DFT results

Q: What does MACE-MPA-0 (machine-learned potential) give for Cu2SbPS6 [Cm] (remark: doubtful: the cell and its end members may not have kept one structure)?
A: The mixing energy relative to CuPS3 and CuSbS3 in the C2/m structure is -5.932 meV atom⁻¹.